First-principles data

Formula  Space group  expt.  Method  Theoretical density [g/cm^3]  Energy relative to the most stable decomposition products [meV/atom]  Cohesion energy [eV per atom]
monoclinic Ag1 In1 S1 Se1  Cc, No. 9  -  r²SCAN+rVV10  5.37  5  3.42
tetragonal B1 O4 Ta1  I4₁/amd, No. 141  density 7.86 g/cm³ (behierite)  r2SCAN  8.00  -68  7.18